Calculated properties

1. inverse spinel zinc orthostannate (No. 91), Ni interstitial: DD-RSH-CAM (remark: this charge state isn't settled) distance from the Ni atom to its nearest neighbour, O (charge +4) 2.00 Å, distance from the Ni atom to its nearest neighbour, O (charge +2) 2.05 Å
2. YAG (YAG), Ni at the Y position: HSE06 hybrid DFT distance from the Ni atom to its nearest neighbour, O (charge +2) 1.88 Å, displacement of the Ni atom from the lattice site (charge +2) 0.72 Å, distance from the Ni atom to its nearest neighbour, O (charge +1) 1.88 Å, displacement of the Ni atom from the lattice site (charge +1) 0.74 Å, distance from the Ni atom to its nearest neighbour, O (charge 0) 2.05 Å, displacement of the Ni atom from the lattice site (charge 0) 0.46 Å